Calculated properties

Compound, Symmetry, Functional, Remark, net spin moment [Bohr magnetons per atom]
Pr₂CoSi, R3m, r²SCAN+rVV10, 4f moments left out; the magnetic order is undecided, 0.1